Bi1 O8 Sb3 [#5] / r2SCAN / E_f -1.5 eV/atom
ordered CdS0.5Se0.5 [#115] / Stillinger-Weber (force field) / atomic volume 26 Å³/atom
La2 P2 Pd1 Pt1 [#187] / r2SCAN / basal-plane ρ_e-ph at 300 K 36.33 uOhm cm / e-ph resistivity at 300 K (I ∥ c) 153.9 uOhm cm / λ_e-ph 0.211 / 300 K electron mean free path 8.914 nm
Co1 Pd5 [#189], +2.25% isotropic strain within the (10-10) plane / r2SCAN (remark: doubtful: the cell isn't fully relaxed) / magnetic moment 0.6 μB per atom
Al2 Ga1 N4 Sc1 [#6], -0.5% isotropic strain within the (100) plane / MGGAC / calculated E_gap 3.8 eV
Al2 B4 Hf3 [#155], +1.6% strain along the [1-100] axis, no transverse cell relaxation / r2SCAN (remark: without LO-TO splitting) / top zone-centre optical mode 724 cm⁻¹
Ga3 N1 O3 [#166] / r2SCAN+rVV10 / E_f -1.7 eV/atom
N4 Nb2 Ta1 Zr1 [#156] / PBEsol / K_0 325 GPa
Ca1 Mn4 P4 Sr1 [#65] / PBEsol+DMFT / calculated E_gap 0.0 eV
Ga2 Pt1 Ru1 [#123] / PBEsol / atomic volume 14 Å³/atom
K1 Na2 O4 P1 [#121] / PBEsol / calculated E_gap 4.3 eV
ordered Mg0.75Zn0.25Te [#215] / PET-OMat-S+D3(BJ) (machine-learned potential) / atomic volume 32 Å³/atom
Ag1 Cu1 Ni2 O4 [#187] / AM05+SOC / magnetic moment 0.2 μB per atom
N2 O2 S2 Se1 [#15], under an applied pressure of 1.5 GPa / r2SCAN+D3(BJ) / calculated E_gap 1.5 eV
Al2 Co3 Sr1 [#191] / SevenNet-0 (machine-learned potential) / highest Γ-point phonon frequency of the simulation cell 391.7 cm⁻¹
C3 Si2 Ta1 [#156] / N12 / minimum optical phonon frequency ω_min at the Γ point (imaginary modes negative) 81.10 cm⁻¹